{"formula": "TiSnS2Se2", "sg": "P3m1", "xc": "r²SCAN+D3(BJ)", "orientationally averaged effective hole mass (harmonic average) [mₑ]": 0.202}